Simulation summary

[PBEsol (partly with r²SCAN force constants) + T-matrix and Boltzmann transport] AlN, S-on-N substitution (S_N), +1 charge state, excluding phonon scattering by free carriers, isotropic average (remark: the same calculation in r2SCAN missed its lab check on dopants that give free carriers; the defect's scattering is probably a little low): κL at 300 K with 1 × 10¹⁷ defects/cm³ = 312 W/mK, 300 K lattice thermal conductivity at a defect density of 1E18 cm-3 = 308 W/mK, phonon thermal conductivity at 300 K and a defect density of 1 × 10¹⁹ cm⁻³ = 275 W/mK, lattice thermal conductivity at 300 K for a defect concentration of 1 × 10²⁰ cm⁻³ = 173 W/mK, kL (300 K, defect conc. 1e21 cm⁻³) = 74.0 W/mK
[r²SCAN + T-matrix and Boltzmann transport] C (Fd-3m), Sc on C's site, charge -1, no free-carrier scattering, 1e20 defects/cm³ (remark: this method missed its lab check on dopants that give free carriers; may not be converged in the phonon mesh): LTC at 300 K with the defect modelled solely by its mass difference ΔM = 754 W/mK, lattice thermal conductivity κL at 300 K including only the force-constant perturbation of the defect = 504 W/mK
[PBEsol (partly with r²SCAN force constants) + T-matrix and Boltzmann transport] InN, H-on-N substitution (H_N), direction-averaged, q = +2, n_def = 1e20 cm⁻³, carrier-phonon scattering not included (remark: the same calculation in r2SCAN missed its lab check on dopants that give free carriers; the defect's scattering is probably a little low; the host's gap nearly or wholly closes in this functional; rough, as an atom is too loosely held to be harmonic): κph at 300 K for a 20 nm phonon-boundary scattering length = 8.75 W/mK, κph at 300 K for a 100 nm phonon-boundary scattering length = 16.5 W/mK, κph at 300 K for a 1000 nm phonon-boundary scattering length = 25.1 W/mK
[HSE06 (partly with r²SCAN force constants) + T-matrix and Boltzmann transport] rutile SnO2 (P4_2/mnm, no. 136), vacancy on the O sublattice, neutral defects, 1 × 10²⁰ cm⁻³, directionally averaged (remark: the same calculation in r2SCAN missed its lab check; a lower structure may have been missed; this charge state may not be the stable one): κph at 300 K for a 20 nm phonon-boundary scattering length = 10.2 W/mK, κph at 300 K for a 100 nm phonon-boundary scattering length = 16.3 W/mK, κph at 300 K for a 1000 nm phonon-boundary scattering length = 22.4 W/mK
[HSE06 (partly with r²SCAN force constants) + T-matrix and Boltzmann transport] AlAs, Ge-on-As substitution (Ge_As), q = -1, no scattering by free electrons or holes (remark: the same calculation in r2SCAN missed its lab check on dopants that give free carriers; the defect's scattering is probably a little low; the change in the bonds probably reaches beyond the atoms calculated): κL at 300 K with 1 × 10¹⁷ defects/cm³ = 100 W/mK, 300 K lattice thermal conductivity at a defect density of 1E18 cm-3 = 99.8 W/mK, phonon thermal conductivity at 300 K and a defect density of 1 × 10¹⁹ cm⁻³ = 97.6 W/mK, lattice thermal conductivity at 300 K for a defect concentration of 1 × 10²⁰ cm⁻³ = 82.6 W/mK, kL (300 K, defect conc. 1e21 cm⁻³) = 47.7 W/mK
[r²SCAN + T-matrix and Boltzmann transport] bromellite (BeO), In-on-Be substitution (In_Be), direction-averaged, q = +1, n_def = 1e20 cm⁻³, carrier-phonon scattering not included (remark: this method missed its lab check on dopants that give free carriers; the defect's scattering is probably a little low): κph at 300 K for a 20 nm phonon-boundary scattering length = 43.1 W/mK, κph at 300 K for a 100 nm phonon-boundary scattering length = 88.8 W/mK, κph at 300 K for a 1000 nm phonon-boundary scattering length = 126 W/mK
[HSE06 (partly with r²SCAN force constants) + T-matrix and Boltzmann transport] GaInZnO4 (R3m, no. 160), Cr-on-Ga substitution (Cr_Ga), ordered approximant, +1 charged defect, 2 unpaired e⁻, excl. free-carrier scattering, directional avg. (remark: the same calculation in r2SCAN missed its lab check on dopants that give free carriers; the defect's scattering is probably a little low; leaves out scattering by the defect's spin or reorientation; the real, disordered material conducts heat much less well): κL at 300 K with 1 × 10¹⁷ defects/cm³ = 25.4 W/mK, 300 K lattice thermal conductivity at a defect density of 1E18 cm-3 = 25.4 W/mK, phonon thermal conductivity at 300 K and a defect density of 1 × 10¹⁹ cm⁻³ = 25.3 W/mK, lattice thermal conductivity at 300 K for a defect concentration of 1 × 10²⁰ cm⁻³ = 24.4 W/mK, kL (300 K, defect conc. 1e21 cm⁻³) = 19.5 W/mK
[PBEsol (partly with r²SCAN force constants) + T-matrix and Boltzmann transport] 4H-SiC, Sc-on-Si substitution (Sc_Si), 4H structure, k site of the Si sublattice, defect charge -1, 1e20 defects per cm³, phonon-carrier scattering excluded, isotropic average (remark: the same calculation in r2SCAN missed its lab check on dopants that give free carriers; from a small supercell, whose images affect the defect strongly): LTC at 300 K with the defect modelled solely by its mass difference ΔM = 338 W/mK
[HSE06 (partly with r²SCAN force constants) + T-matrix and Boltzmann transport] beta-Si3N4 (P63/m), Na on Si's site, charge -3, no free-carrier scattering, averaged over directions (remark: the same calculation in r2SCAN missed its lab check on dopants that give free carriers; the defect's scattering is probably a little low; rough, as it's largely extrapolated to long waves; this method makes the pure crystal's conductivity far too high): kL (300 K, defect conc. 1e21 cm⁻³) = 22.9 W/mK
[HSE06 (partly with r²SCAN force constants) + T-matrix and Boltzmann transport] MgO, F-on-O substitution (F_O), defects of charge +1 at 1 × 10²⁰ cm⁻³, no scattering by free electrons or holes (remark: the same calculation in r2SCAN missed its lab check on dopants that give free carriers; the defect's scattering is probably a little low): lattice thermal conductivity κL at 300 K including only the force-constant perturbation of the defect = 50.2 W/mK
[r²SCAN + T-matrix and Boltzmann transport] c-BAs, Cr-on-B substitution (Cr_B), q = +1, S = 2/2, without phonon–carrier scattering, n_def = 1×10²⁰ cm⁻³ (remark: this method missed its lab check on dopants that give free carriers; leaves out scattering by the defect's spin or reorientation): LTC at 300 K with the defect modelled solely by its mass difference ΔM = 359 W/mK, lattice thermal conductivity κL at 300 K including only the force-constant perturbation of the defect = 134 W/mK
[r²SCAN + T-matrix and Boltzmann transport] zinc-blende InP (F-43m), Fe on In's site, neutral, 5 unpaired electrons, 1e20 defects/cm³ (remark: this method missed its lab check; leaves out scattering by the defect's spin or reorientation): LTC at 300 K with the defect modelled solely by its mass difference ΔM = 41.6 W/mK, lattice thermal conductivity κL at 300 K including only the force-constant perturbation of the defect = 47.5 W/mK
[HSE06 (partly with r²SCAN force constants) + T-matrix and Boltzmann transport] diamond-cubic Ge (Fd-3m), H on Ge's site, charge -3, H relaxed off the site, like an interstitial beside a vacancy, no free-carrier scattering (remark: the same calculation in r2SCAN missed its lab check on dopants that give free carriers; rough, as it's largely extrapolated to long waves; rough, as its electronic state depends on the k-points; rough, as an atom is too loosely held to be harmonic): kL (300 K, defect conc. 1e21 cm⁻³) = 8.00 W/mK
[PBEsol (partly with r²SCAN force constants) + T-matrix and Boltzmann transport] alpha-Al2O3 (R-3c), interstitial H, charge +1, no free-carrier scattering, 1e20 defects/cm³, averaged over directions (remark: the same calculation in r2SCAN missed its lab check on dopants that give free carriers; the defect's scattering is probably a little low): κph at 300 K for a 20 nm phonon-boundary scattering length = 11.7 W/mK, κph at 300 K for a 100 nm phonon-boundary scattering length = 19.4 W/mK, κph at 300 K for a 1000 nm phonon-boundary scattering length = 28.6 W/mK
[PBEsol (partly with r²SCAN force constants) + T-matrix and Boltzmann transport] InAs, Li-on-In substitution (Li_In), q = -2, no scattering by free electrons or holes (remark: the same calculation in r2SCAN missed its lab check on dopants that give free carriers; the defect's scattering is probably a little low; the change in the bonds probably reaches beyond the atoms calculated; the host's gap nearly or wholly closes in this functional): κL at 300 K with 1 × 10¹⁷ defects/cm³ = 20.8 W/mK, 300 K lattice thermal conductivity at a defect density of 1E18 cm-3 = 20.4 W/mK, phonon thermal conductivity at 300 K and a defect density of 1 × 10¹⁹ cm⁻³ = 17.8 W/mK, lattice thermal conductivity at 300 K for a defect concentration of 1 × 10²⁰ cm⁻³ = 10.3 W/mK, kL (300 K, defect conc. 1e21 cm⁻³) = 4.23 W/mK
[HSE06 (partly with r²SCAN force constants) + T-matrix and Boltzmann transport] zincblende GeSi, Cu-on-Ge substitution (Cu_Ge), ordered cell, defect charge -1, defect density 1e20 cm⁻³, scattering by free carriers not included (remark: the same calculation in r2SCAN missed its lab check on dopants that give free carriers; rough, as its electronic state depends on the k-points; the real, disordered material conducts heat much less well; the force constants are rough): κph at 300 K for a 20 nm phonon-boundary scattering length = 7.31 W/mK, κph at 300 K for a 100 nm phonon-boundary scattering length = 13.4 W/mK, κph at 300 K for a 1000 nm phonon-boundary scattering length = 19.1 W/mK
[PBEsol (partly with r²SCAN force constants) + T-matrix and Boltzmann transport] monoclinic ZrO2 (P21/c), Ga on Zr's site, charge -1, no free-carrier scattering, 1e20 defects/cm³, averaged over directions (remark: the same calculation in r2SCAN missed its lab check on dopants that give free carriers; the host's anharmonic force constants fit less well than usual): LTC at 300 K with the defect modelled solely by its mass difference ΔM = 10.7 W/mK
[HSE06 (partly with r²SCAN force constants) + T-matrix and Boltzmann transport] wurtzite GaN (P63mc), Ta on Ga's site, charge +2, no free-carrier scattering, 1e20 defects/cm³, averaged over directions (remark: the same calculation in r2SCAN missed its lab check on dopants that give free carriers; from a small supercell, whose images affect the defect strongly): LTC at 300 K with the defect modelled solely by its mass difference ΔM = 118 W/mK
[HSE06 (partly with r²SCAN force constants) + T-matrix and Boltzmann transport] baddeleyite-type HfO2, Be-on-Hf substitution (Be_Hf), defect charge -2, off-center Be resembling an interstitial next to a vacancy, scattering by free carriers excluded, 1e20 defects per cm³, mean over crystal directions (remark: the same calculation in r2SCAN missed its lab check on dopants that give free carriers; the defect's scattering is probably a little low; the host's anharmonic force constants fit less well than usual): lattice thermal conductivity κL at 300 K including only the force-constant perturbation of the defect = 9.06 W/mK
[r²SCAN + T-matrix and Boltzmann transport] c-BN, Mg-on-B substitution (Mg_B), defects of charge -1 at 1 × 10²⁰ cm⁻³, no scattering by free electrons or holes (remark: this method missed its lab check on dopants that give free carriers; the defect's scattering is probably a little low): κph at 300 K for a 20 nm phonon-boundary scattering length = 54.9 W/mK, κph at 300 K for a 100 nm phonon-boundary scattering length = 129 W/mK, κph at 300 K for a 1000 nm phonon-boundary scattering length = 232 W/mK
[r²SCAN + T-matrix and Boltzmann transport] c-BP, F-on-P substitution (F_P), q = +1, spin 1/2, with off-center relaxation of F, phonon-electron scattering omitted (remark: this method missed its lab check on dopants that give free carriers; leaves out scattering by the defect's spin or reorientation; rough, as it's largely extrapolated to long waves): kL (300 K, defect conc. 1e21 cm⁻³) = 42.3 W/mK
[r²SCAN + T-matrix and Boltzmann transport] GaAs, C-on-As substitution (C_As), defects of charge -1 at 1 × 10²⁰ cm⁻³, no scattering by free electrons or holes (remark: this method missed its lab check on dopants that give free carriers): LTC at 300 K with the defect modelled solely by its mass difference ΔM = 36.1 W/mK
[HSE06 (partly with r²SCAN force constants) + T-matrix and Boltzmann transport] diamond cubic Si (Fd-3m), Nb on Si's site, charge -1, 2 unpaired electrons, no free-carrier scattering, 1e20 defects/cm³ (remark: the same calculation in r2SCAN missed its lab check on dopants that give free carriers; leaves out scattering by the defect's spin or reorientation; from a small supercell, whose images affect the defect strongly): LTC at 300 K with the defect modelled solely by its mass difference ΔM = 93.4 W/mK, lattice thermal conductivity κL at 300 K including only the force-constant perturbation of the defect = 93.0 W/mK
[r²SCAN + T-matrix and Boltzmann transport] ZnO, As-on-O substitution (As_O), defects of charge -1 at 1 × 10²⁰ cm⁻³, no scattering by free electrons or holes (remark: this method missed its lab check on dopants that give free carriers; the defect's scattering is probably a little low): in-plane (⊥ c) lattice thermal conductivity at 300 K = 26.6 W/mK, κL ∥ c at 300 K = 30.9 W/mK
[r²SCAN + T-matrix and Boltzmann transport] monoclinic Ga2O3, B-on-Ga substitution (B_Ga), neutral, B off-center at the tetrahedral Ga site, defect concentration 1 × 10²⁰ cm⁻³, directionally averaged (remark: this method missed its lab check): κph at 300 K for a 20 nm phonon-boundary scattering length = 5.44 W/mK, κph at 300 K for a 100 nm phonon-boundary scattering length = 8.72 W/mK, κph at 300 K for a 1000 nm phonon-boundary scattering length = 13.2 W/mK